[r2SCAN] Sr2Ag6Sn (P-3m1), (10-10) surface, 10.3 Å film: nearest-neighbor distance averaged over all atoms = 2.890 Å, film thickness measured between the outermost atomic centers = 8.837 Å, shortest interatomic distance = 2.748 Å
[r2SCAN+SOC] AgInBi (#71) (remark: doubtful: it includes the strain energy of another functional's geometry): E_form = 0.1 eV atom⁻¹
[PET-OMat-S (machine-learned potential)] IrCo₂Ni (#119), Va_Co (q = 0) (site 1 of 2), 32-atom simulation cell, with respect to the elemental phases: ΔEf = 1.7 eV
[EAM (force field)] Ag2Cu7 (R-3): bulk modulus K = 144 GPa
[PBEsol+SOC] CeCoSb₂ (100) (#129), 6.5 Å slab: density of electronic states g(E) within roughly 0.2 eV on either side of the Fermi level = 1.965 states/eV per atom, largest single-site spin moment (m_max) = 0.486 μ_B, largest magnitude of the atomic orbital moment μL = 0.618 μ_B
[HSE06] MnFeAl₂, (110) surface slab, thickness ≈ 8 Å, In substituted for the outermost Al: theoretical E_gap = 0.0 eV
[r2SCAN+SOC] Sc8Te (P-62m), neutral Sc vacancy (13-fold site), 27-atom cell: density of electronic states g(E) within roughly 0.4 eV on either side of the Fermi level = 1.149 states/eV per atom
[HSE12s] MoO2Cl2, N substituting for O (site 2 of 2) in a sheet, 12.5% N: E_vac − E_CBM = 7.4 eV
[MS-B86bl] TiNb₃Mo₂Al₄ (#1) (remark: doubtful: it includes the strain energy of another functional's geometry): E_form = -0.2 eV atom⁻¹
[PBEsol+D3(BJ)] Na5Cl4Br (C2/m): theoretical E_gap = 4.4 eV
[r2SCAN] sodalite-type Cd₄Al₆O₁₂S, Al_Cd (q = 0), 46 atoms/cell: average outward relaxation of the first-neighbor shell around the defect = -0.223 Å, largest host-atom relaxation distance = 0.522 Å
[HSE06] Hf₆ZrNbN₈ (#8), Va_N (q = 0) (site 7 of 8), 48-atom simulation cell, with respect to the elemental phases (remark: doubtful: it includes the strain energy of another functional's geometry): ΔEf = 3.1 eV
[HSE06] ZrZn₃ (#221), W_Zr, sublattice concentration 1/8: density of electronic states g(E) within roughly 0.4 eV on either side of the Fermi level = 0.477 states/eV per atom
[optB88-vdW] MgSn₃PbSe₅ (#8) (remark: doubtful: it includes the strain energy of another functional's geometry): E_form = -0.7 eV atom⁻¹
[rMS-RPBEl] Mg3RuRh2Sn3 (P-62m) (remark: doubtful): density of electronic states g(E) within roughly 0.2 eV on either side of the Fermi level = 0.422 states/eV per atom
[PBEsol] Ba₂Zn₂PAsO (#8) (remark: doubtful): mh* (harmonic average over directions) = 0.408 m_0